When NiTi3S6 (P-31c) is calculated with r2SCAN, the mean Bader charge on nickel atoms is 0.72 e, the mean Bader charge on titanium atoms is 1.77 e and the mean Bader charge on sulfur atoms is -1.01 e.
We ran r2SCAN on Ca2Mg17 (R-3m, rhombohedral) and found that its orbital-resolved DOS at EF for Ca 3d (eV⁻¹ per Ca atom) is 0.85.
We ran r2SCAN on Pd6Bi2P (Fm-3m, cubic) and found that its occupation n_4d per Pd atom is 9.3, its occupied Pd 4d band center relative to the Fermi level is -2.96 eV, its occupation n_6s per Bi atom is 1.9, its occupied Bi 6s band center relative to the Fermi level is -10.69 eV, its occupation n_6p per Bi atom is 2.9 and its occupied Bi 6p band center relative to the Fermi level is -3.72 eV.
When Y5Ni2Si (I4/mcm, tetragonal) is calculated with r2SCAN, the cell volume per atom is 23.1 Å^3/atom.